| Compound | Symmetry | Case | Functional | Ionization potential (semilocal DFT) [eV] | Electron affinity at the semilocal level [eV] |
|---|---|---|---|---|---|
| AlTi$_4$Ge$_2$AsO$_{16}$ | Pmma, #51 | (001)-oriented surface, against: TiO2 | r²SCAN+rVV10 | 7.92 | 6.28 |